NbW8, (100) film, about 10 Å thick, with Ta for the outermost W / HSE06 (remark: doubtful) / average DOS within approximately ±0.2 eV of the Fermi level 0.603 states/eV per atom
BaHBr₂ (space group P2/m, no. 10) / PBEsol / total (electronic + ionic) dielectric constant 9